Calculated properties

## amorphous oxide with a metal composition of In:Ga:Zn = 2:1:1, O atom (neighbours Zn at 1.92 Å (which has 4 O), Zn at 2.08 Å (4 O), In at 2.14 Å (5 O), In at 2.15 Å (5 O); 3.33 Å from the defect) at an O vacancy (charge +2; the missing O was bonded to 3 In and 1 Zn; nearest metals Zn at 2.1 Å, In at 2.2 Å, In at 2.8 Å, In at 2.9 Å and Ga at 3.1 Å)
r2SCAN meta-GGA results
remark: not checked against measurements; a learned potential made the glass; includes a lasting rearrangement of the glass; without the cell's charged background, about 0.2 eV higher per unit of positive charge; with the core hole its sign may differ
initial-state contribution to the O 1s binding energy shift from the average over O atoms in the defect-free film: 0.44 eV
O 1s binding energy shift in the initial-state approximation, relative to the same atom without the defect: 0.56 eV